Calculations on CuMgO2 (space group P-6m2) with MACE-MPA-0 (machine-learned potential) yield a volume of 11.2 Å³ per atom.